Simulation summary

Task: estimate the GGA-PBE result for ZrHfSi2 (space group Pmc21, #26).
Answer: average DOS within approximately ±0.2 eV of the Fermi level 0.235 states/eV per atom

Q: What does LDA give for an ultrathin sheet of orthorhombic WTe2 (1L) (remark: doubtful: the average over energy may be far from the value at the Fermi level itself, and can even change the other way)?
A: The average DOS within approximately ±0.2 eV of the Fermi level is 0.175 states/eV per atom.

Task: estimate the GGA-PBEsol result for PdNiSi2 (space group Pmn21).
Answer: average DOS within approximately ±0.2 eV of the Fermi level 0.248 states/eV per atom, modulus of rigidity (Hill average) 72.78 GPa and Young's modulus (Voigt–Reuss–Hill average) 191.9 GPa

Q: What does vdW-DF-cx give for an ultrathin sheet of NbSSe (space group R3m, #160) (1L)?
A: The average DOS within approximately ±0.2 eV of the Fermi level is 0.911 states/eV per atom.

Task: estimate the GGA-PBEsol result for a film, in (001) orientation, of AgMg2 (about 10 Å thick, with lithium in place of the outermost magnesium) (remark: doubtful).
Answer: average DOS within approximately ±0.2 eV of the Fermi level 0.348 states/eV per atom

Task: estimate the r2SCAN+rVV10 result for Ti4HfN5 (space group Immm, #71).
Answer: average DOS within approximately ±0.2 eV of the Fermi level 0.384 states/eV per atom

Q: What does GGA-PBEsol give for the (11-20) surface of CuCoSi4 (space group R-3m, #166) (t_film = 5.8 Å)?
A: The average DOS within approximately ±0.2 eV of the Fermi level is 0.517 states/eV per atom.

Task: estimate the WC result for the (111) surface of simple cubic Ge (t_film = 7.7 Å).
Answer: average DOS within approximately ±0.2 eV of the Fermi level 0.501 states/eV per atom

Task: estimate the GGA-PBEsol result for the (100) surface of Sn8PtPd (space group C222, #21) (t_film = 9.6 Å).
Answer: average DOS within approximately ±0.2 eV of the Fermi level 0.431 states/eV per atom

Q: What does optB88-vdW give for the (110) surface of rock-salt ZrN (space group Fm-3m) (11.4 Å film)?
A: The average DOS within approximately ±0.2 eV of the Fermi level is 0.429 states/eV per atom.

Task: estimate the WC result for the (010) surface of W3Re (space group Immm) (4.4 Å film).
Answer: average DOS within approximately ±0.2 eV of the Fermi level 0.833 states/eV per atom

Q: What does LDA give for CoMnB4 (space group Pmm2, #25)?
A: The average DOS within approximately ±0.2 eV of the Fermi level is 0.266 states/eV per atom.

Q: What does r²SCAN give for the (10-10) surface of ZrVC2 (space group R-3m) (3.6 Å film)?
A: The average DOS within approximately ±0.2 eV of the Fermi level is 0.342 states/eV per atom.

Task: estimate the optB88-vdW result for the (010) surface of CdAg2 (space group Immm, #71) (t_film = 8.3 Å).
Answer: average DOS within approximately ±0.2 eV of the Fermi level 0.366 states/eV per atom

Q: What does vdW-DF-cx give for the (100) surface of Al4CuRu (space group I422, #97) (t_film = 9.0 Å)?
A: The average DOS within approximately ±0.2 eV of the Fermi level is 0.572 states/eV per atom.

Q: What does GGA-PBE give for PdNiGe (space group P4/nmm)?
A: The average DOS within approximately ±0.2 eV of the Fermi level is 0.178 states/eV per atom.

Q: What does WC give for the (11-20) surface of MoW2TaN4 (space group P3m1, #156) (t_film = 7.2 Å)?
A: The average DOS within approximately ±0.2 eV of the Fermi level is 0.588 states/eV per atom.

Task: estimate the RPBE+SOC result for an ultrathin sheet of GeSe2 (space group P-3m1, #164) (1L).
Answer: average DOS within approximately ±0.2 eV of the Fermi level 0.260 states/eV per atom

Q: What does RPBE give for Ga2NAs (space group P3m1)?
A: The average DOS within approximately ±0.2 eV of the Fermi level is 0.140 states/eV per atom.

Task: estimate the PW91 result for the (010) surface of Al5Cu3Ni2 (space group Cm, #8) (t_film = 8.0 Å) (remark: doubtful).
Answer: average DOS within approximately ±0.2 eV of the Fermi level 0.440 states/eV per atom

Task: estimate the PBEsol+SOC result for a (0001) film of Zn (about 7 Å thick, with Ag for the outermost Zn).
Answer: average DOS within approximately ±0.2 eV of the Fermi level 0.306 states/eV per atom

Task: estimate the LDA result for the (010) surface of GaInAl2Te3Se (space group Immm, #71) (t_film = 11.7 Å).
Answer: average DOS within approximately ±0.2 eV of the Fermi level 0.422 states/eV per atom

Task: estimate the GGA-PBE result for the (11-20) surface of NiAl3 (space group R-3m) (4.3 Å film).
Answer: average DOS within approximately ±0.2 eV of the Fermi level 0.636 states/eV per atom

Task: estimate the GGA-PBE result for FeNi (space group P4/mmm, #123).
Answer: average DOS within approximately ±0.2 eV of the Fermi level 1.159 states/eV per atom, spin polarisation in the vicinity of the Fermi level -57.62 % and largest local spin magnetic moment μ_spin 2.533 μ_B
When Fe0.5Ni0.5 (alloy, Fm-3m) is measured, the ordered moment is 2.54 μB (single crystal, for Fe, 300 K, disordered, neutron scattering).